First-principles data

Crystal  Symmetry  Method  Median energy of the optical transitions [eV]
CsNaMgSe2  I-4m2, No. 119  r2SCAN+rVV10  6.361
Rb2CsIrO6  Fm-3m, No. 225  MS0  2.058
SnCdSe2  Pmmn, No. 59  r2SCAN meta-GGA  2.809
Rb2NaInCl6  Fm-3m  revTPSS  9.535